Simulation summary

PBEsol+D3(BJ) run on monoclinic In2Ga2AlSb3As2 [#8] (remark: doubtful: it includes the strain energy of another functional's geometry) finished: E_mix (ref. In2Ga2AlSb5 and In2Ga2AlAs5, both Cm) = 15.53 meV per atom